DFT (r2SCAN) run on non-crystalline In–Ga–Zn oxide with [In]:[Ga]:[Zn] = 3:2:1, 102 O atoms, sample 4, generated by quenching, no defect introduced (remark: not checked against measurements; a learned potential made the glass) finished: average initial-state chemical shift in O 1s binding energy for the 13 atoms coordinated to 2 In and 1 Ga, with respect to the mean over all oxygen atoms = -0.22 eV, average initial-state chemical shift in O 1s binding energy for the 6 atoms coordinated to 2 In and 2 Ga, with respect to the mean over all oxygen atoms = 0.26 eV, mean initial-state O 1s BE shift from the all-site mean for the 7 sites with 2 In, 1 Ga and 1 Zn nearest neighbours = 0.18 eV, average initial-state chemical shift in O 1s binding energy for the 3 atoms coordinated to 2 In and 1 Zn, with respect to the mean over all oxygen atoms = -0.24 eV, average initial-state O 1s binding energy shift of the 7 atoms coordinated by 3 In, relative to the average over all O atoms = -0.52 eV, average initial-state chemical shift in O 1s binding energy for the 16 atoms coordinated to 3 In and 1 Ga, with respect to the mean over all oxygen atoms = 0.20 eV
HISS run on V_N–2H complex near the interface of Si₃N₄ on the polar Al₀.₂₅Ga₀.₇₅N faces, 1.4 Å inside Al₀.₂₅Ga₀.₇₅N from interface 1, where its (0001) metal face meets Si₃N₄ (remark: one site in one model; the passivant doesn't stay bonded at the defect; its depth differs with its charge; the same calculation in HSE06 missed its lab check) finished: +3/+1 trap level above the Al₀.₂₅Ga₀.₇₅N valence band edge = 2.57 eV
rev-vdW-DF2//r2SCAN+rVV10 run on hydroxylated monoclinic HfO₂(-111), with 2.3 terminal OH and 2.3 bridging OH per nm², reaction O-H* + InCp → O-In* + CpH (first ligand exchange), periodic cell with a 1.31 nm² cross section (remark: r2SCAN+rVV10 missed its lab check on barriers; other bonds change too) finished: energy barrier relative to the adsorbed reactants = 0.70 eV, relative energy of the TS (separated reactants = 0) = -0.01 eV, reverse barrier from the adsorbed products = 0.49 eV, maximum rise in energy from any state to a later one on the full reaction and desorption profile = 0.71 eV
DFT (PBEsol) run on Mo substituting for Co at the Σ5 (310)[001] symmetric tilt grain boundary in fluorite CoSi2, one solute atom per 0.89 nm² (remark: not checked against measurements; a lower, rearranged form isn't counted; the solute relaxes over 1 Å off that site) finished: segregation energy from its most stable form, off the lattice sites beside an empty Co site, in bulk CoSi2 (negative if bound) (most stable site) = -2.06 eV
one-shot HSE06 on r2SCAN+rVV10 orbitals and geometries run on freestanding (110)-oriented rutile TiO₂ (P42/mnm) film 6 cation layers thick, (2×1) slab cell, clean, 1 Be-for-Ti substitution and 1 V_O per 38 Å² surface unit cell, dopants at the slab centre (remark: not checked against measurements) finished: solution energy (taking up wurtzite BeO and giving off rutile TiO2) = 1.810 eV per Be
r2SCAN + transition-state theory with a kT/h prefactor run on a Si dangling bond (backed by two O and one Si) near the interface of SiO2 on Si(111), 1.4 Å into the amorphous SiO2 from interface 1, total charge 0, reaction: Si• + HCl → Si-Cl + H (remark: one path at one site in one model; the released atom ends up bonded, not free; more than one step, with one saddle converged; not checked against measurements) finished: log10(k_rev/s⁻¹) with zero-point energy correction at 125 °C = -4.0, log10(k_rev/s⁻¹) with zero-point energy correction at 400 °C = 3.2
RPBE//rev-vdW-DF2 run on cyclo[CH(O)CH2CH2CHCHCH2CH2CH] adsorbed on Rh(100) (remark: the same calculation in rev-vdW-DF2 missed its lab check) finished: formation energy taking H₂O(g), CH₄(g) and H₂(g) as reference states = 10.07 eV
RPBE//rev-vdW-DF2 run on the reaction MoCp(CO)2(NO)(g) + 11/16 CH3CH2OH(g) → Mo(s) + 7/8 CpH(g) + 1/8 CH2CHCCH(g) + 11/16 CH3CHO(g) + 3/2 CO2(g) + 5/8 HCN(g) + 3/16 N2(g) (remark: this method missed its lab check, putting depositions too far uphill) finished: reaction energy (electronic) = -0.05 eV, reaction Gibbs energy at 200 °C with all gaseous species at partial pressures of 1 bar = -1.75 eV, reaction Gibbs energy at 300 °C with all gaseous species at partial pressures of 1 bar = -2.07 eV, reaction Gibbs energy at 400 °C with all gaseous species at partial pressures of 1 bar = -2.39 eV
r2SCAN+rVV10 run on Si₄₀O₄₀N₁₈C₁₀H₁₄ model of amorphous SiOCN with 11 at.% hydrogen, reaction Si-N + CH3OH → Si-OCH3 + H-N of one molecule with one Si-N bond, at one 1.78 Å bond picked as typical, with the attacked Si bonded to 1 O, 2 N and 1 C, and the leaving N to 3 Si at angles of 109° and 126° to the bond, in the product (remark: the glass is a bond-switching model; the attacked bond doesn't fully break) finished: Bader atomic charge Q of the attacked silicon centre = 3.08 e, QTAIM charge of the leaving N atom = -2.04 e, partial charge (Bader) on the molecule's O = -1.36 e, Bader charge on the transferred H atom = 0.48 e
PBE0-D3(BJ) on r2SCAN+rVV10 geometries run on amorphous In2O3, one H2O molecule, at one cell's lowest site, centred 2.3 Å from the nearest atom of the undisturbed glass, closest contact H to O 1.50 Å (remark: not checked against measurements; a learned potential made the glass; for the intact gas, which may also react with the glass; the energy may include a settling of the glass) finished: E_sol (vs. free gas, < 0 if bound) = -1.11 eV
hybrid DFT (HSE06) run on Al2SbAs (P-4m2), Mn on Al's site, an ordered alloy (remark: this method missed its lab check) finished: most positive stable charge state = 0.00 e, q_min (lowest stable charge state) = -1 e
PBEsol on HSE06 geometries run on cubic Y2O3 (Ia-3), Cu on Y's site, charge +1, spin 1/2, on the Y site with 6 O at a mean 2.28 Å, about C1 symmetry, nucleus: Y with 6 O at 2.21 to 2.37 Å, 2.37 Å from the atom with the most spin finished: integrated spin magnetization in the atom's Voronoi volume = -0.004 electrons
RPBE at r2SCAN's lattice run on 3C-SiC, Nᵢ, 3C, charge state 0, point group C2v finished: length of the defect's N-C bond = 1.391 Å
HISS run on near-interface hydrogen interstitial in HfO₂/SiO₂/strained Si₀.₇₅Ge₀.₂₅(001) (lattice-matched in plane to Si), a-SiO₂, 1.3 Å from interface 1 = upper Si₀.₇₅Ge₀.₂₅(001) surface in contact with SiO₂, 1-fold Si-bonded in the +1 state, 1-fold in the -1 state (remark: one site in one model; a metastable level in HSE06; its rebonding leaves an atom further out short of a bond; the same calculation in HSE06 missed its lab check) finished: 0/-1 trap level above the Si₀.₇₅Ge₀.₂₅ valence band edge = 0.01 eV
r2SCAN+rVV10 run on antiparallel bilayer of GaSe-type AlSe on PtSe2 with its upper layer shifted 5/6 of the cell's long diagonal from AbC CbbC stacking, bottom-up site labels, anion sites upper case, layers lattice-matched by strain, AbC AccA located at 1/3 (remark: not checked against measurements) finished: energy relative to AbC AccA stacking = 45.07 meV per unit cell, interlayer distance between facing atomic planes = 3.620 Å, potential step (top vacuum minus bottom vacuum) = 124.3 mV
DD-r2SCAN run on wurtzite GaN (P63mc), B on Ga's site next to Be on Ga's site, in its lowest form at each charge (remark: not checked against measurements) finished: relaxation volume in charge state 0 = -15.5 Å3, slope of the defect formation energy versus biaxial strain in the (001) plane (tensile positive) for charge state 0 = 382 meV/%, dE_f/dε for uniaxial stress ∥ [100] (ε > 0 in tension, q = 0, min. over orientations) = 126 meV/%, strain derivative of the defect formation energy for uniaxial stress along [100] (tensile strain positive), charge state 0, maximum over defect orientations = 133 meV/%
LAK on r2SCAN geometries run on Ga₂O₃ in the amorphous state, Ga atom (bonded to 4 O; 3.95 Å from the defect) at interstitial H (charge -1; as H on metal; nearest metals Ga at 1.7 Å, Ga at 1.8 Å, Ga at 2.6 Å, Ga at 2.9 Å and Ga at 3.2 Å) (remark: such values missed their lab check; a learned potential made the glass; usually not the lowest form at this charge; the sign means little, as η is near 1) finished: C_Q(⁷¹Ga) = 20.2 MHz
rev-vdW-DF2 run on atomic H adsorbed on Ir(211) precovered with 1.6 (Cp) per nm², 1.82 nm² cell finished: q_Bader(ads) = -0.17 e, adsorption-induced work function shift Δφ = 0.02 eV, ω_max of the adsorbate (harmonic) = 1381 1/cm
DFT (PBEsol) run on clean Si(100)-p(2×2) with buckled dimers, band of the Si-Cl stretch of Cl bonded to Si (one mode per cell) at the reacting site after the step HfCl4 → HfCl3* + Cl*, lateral cell size 1.2 nm² (remark: not checked against measurements; the product may have lower forms) finished: absolute IR intensity A per cell (E-field perpendicular to the surface) = 16 km/mol
r2SCAN+rVV10 run on a 3-atom Mn cluster on α-cristobalite SiO2(101) with 4.9 F per nm², unreacted with the surface (remark: this method missed its lab check; the flat form isn't level) finished: heaped or upright form energy, taken relative to the flat-lying form = -0.70 eV
CCSD(T)//ωB97X-D3(BJ) run on gas-phase dissociative electron attachment e⁻ + SeMe(NHtBu) → SeMe⁻ + NHtBu (remark: not checked against measurements) finished: thermochemical reaction threshold ΔE(0 K) = 0.61 eV
HSE06 on r2SCAN+rVV10 geometries run on zb-AlN:Be,Hf with Be on 25% and Hf on 25% of cation sites, relaxed lattice parameters and positions (zero stress), one Al₂₄Be₁₂Hf₁₂N₄₈ SQS, no configurational averaging (remark: not checked against measurements) finished: valence-band maximum relative to that of the wurtzite phase, aligned at the anions = -0.27 eV, CBM offset from the wurtzite phase with alignment at the anions = -0.79 eV
DFT (r2SCAN) run on V_O+NH defect near the interface of orthorhombic-phase Hf₀.₅Zr₀.₅O₂(100) on amorphous Al₂O₃, 0.0 Å from interface 1 on the amorphous Al₂O₃ side (remark: one site in one model; not checked against measurements) finished: binding energy with respect to a gas-phase NH radical, positive when bound, with charge q = 0 before and after = 6.71 eV, binding energy (positive if bound) relative to a free NH radical (Fermi level at the CBM of orthorhombic Hf0.5Zr0.5O2) = 6.71 eV
RPBE//rev-vdW-DF2 run on the reaction CH2CHCH* → C2H2* + CH2* on Al-terminated NiAl(100) finished: transition-state energy relative to the adsorbed reactant = 1.24 eV